First-principles data

* 4H-CSi (#186), substitutional Cl on the C site neighboring substitutional vanadium on the Si site, 4H polytype, charge 0, spin 1, on the quasi-cubic site of C and the quasi-cubic site of Si, about Cs symmetry, nucleus: C with 3 Si at 1.84 Å and 1 V at 1.98 Å, 1.98 Å from the atom with the most spin, mean of 3 alike: r2SCAN on HSE06 geometries (remark: in a test radical the isotropic part was over 25% off the all-electron value) A_iso(¹³C) -9.13 MHz, anisotropic ¹³C HFC A_aniso (A∥ = A_iso + 2A_aniso) 1.70 MHz
* diamond (C), substitutional Al dopant neighboring a substitutional Be dopant (Al_C–Be_C), charge 0, spin 1/2, about Cs symmetry, nucleus: C with 4 C at 1.50 to 1.55 Å, 1.5 Å from the atom with the most spin: HSE06 A_iso(¹³C) -13.2 MHz, anisotropic ¹³C HFC A_aniso (A∥ = A_iso + 2A_aniso) 1.43 MHz, integrated spin magnetization in the atom's Voronoi volume 0.001 electrons, s-orbital spin population in the atom's PAW sphere -0.002 electrons, PAW-sphere p spin population of the atom -0.003 electrons